Calculated properties

crystal & system & method & remark & E_surf (mean of both faces, relative to the equally strained crystal) [J/m2] & E − E_bulk(monoclinic P21/c, unstrained) [meV per cation] & bulk energy change from the unstrained monoclinic (P21/c) phase to the parent crystal at the slab's strain [meV per cation] & magnitude of the vacuum-level offset between the two faces [eV] \\
\hline
a free-standing (001) film of 6 cation layers cut from antipolar orthorhombic (Pbca) Hf0.5Zr0.5O2 & indexed on a 10.0 × 5.2 × 5.1 Å cell, Hf and Zr in alternate planes, at -1.5% biaxial strain, bare & LDA on r2SCAN+rVV10 geometries & not checked against measurements & 1.96 & 546.6 & 26.1 & 0.00 \\